Computed values

When NiCl₂(ad) → NiCl(ad) + Cl(ad) on Ni/Si-terminated NiSi(111) precovered with CH₃ at 5.2 × 10¹⁴ cm⁻² (1.16 nm² cell) is calculated with harmonic transition-state theory on r2SCAN+rVV10//rev-vdW-DF2 (remark: the same calculation in rev-vdW-DF2 missed its lab check on clean surfaces' barriers; the layer rearranges into a higher form than its reference, and a lower one may exist; it may split as it lands; the barrier may be too high, as the path starts above the reactants' lowest state), the log10 of the rate constant of the forward reaction in s⁻¹ at 200 °C is 3.1, the log10 of the rate constant of the forward reaction in s⁻¹ at 300 °C is 4.8 and the log10 of the rate constant of the forward reaction in s⁻¹ at 400 °C is 5.9. When Ni solute at the Σ7(321)[1̄11] STGB of fcc Cu (substituting on the most open Cu site, one solute atom per 0.96 nm²) is calculated with r²SCAN (remark: this method missed its lab check), the energy change on moving the solute from a substitutional site in bulk Cu to the segregation site is 0.16 eV. When hydrogen at an interstitial site near the junction of orthorhombic-phase Hf₀.₅Zr₀.₅O₂(100) and amorphous SiO₂ (6.4 Å into the amorphous SiO2 from interface 1, bonded to 1 O at charge +1, bonded to 1 Si at charge -1, Fermi level at the VBM of orthorhombic Hf0.5Zr0.5O2, against H2 molecules) is calculated with HSE (remark: one site in one model; not checked against measurements), the formation energy of the defect with charge q = +1 is -2.47 eV. When Agᵢ diffusion in zirconium carbide in Fm3̄m is calculated with HSE06 on r2SCAN geometries (remark: not checked against measurements; a hybrid on so coarse a k-mesh is unreliable in a metal), the migration barrier in all three dimensions is 2.86 eV.